Task: estimate the r2SCAN+rVV10 result for the reaction BuSH → SBu* + H* (by S-H scission; BuSH = butanethiol) on monoclinic HfO2(001) (aminated, bridging NH2: 3.8 nm⁻², bridging OH: 3.8 nm⁻²) (supercell area of 1.06 nm²) (remark: the slab has a lower form).
Answer: Bader atomic charge of the Hf atom taking part in the reaction, at the transition state 2.65 e, Bader atomic charge of the O atom taking part in the reaction, at the transition state -1.30 e, Bader atomic charge of the S atom taking part in the reaction, at the transition state -0.51 e and Bader atomic charge of the H atom taking part in the reaction, at the transition state 0.43 e